DFT results

compound & symmetry & case & method & result \\
\hline
TiS & P63/mmc & +3% shear strain between [11-20] and [1-100] & HSE06 & average DOS within approximately ±0.2 eV of the Fermi level 0.309 states/eV per atom; average vF 3.444 10⁵ m/s; energy relative to the unstrained structure 1.263 meV/atom; shear stress 1.463 GPa \\
monoclinic Al5Sb3As2 & Cm & (001) biaxial strain, ε∥ = +2.25%, ε⊥ = 0 & HSE06 & theoretical energy gap 1.73 eV \\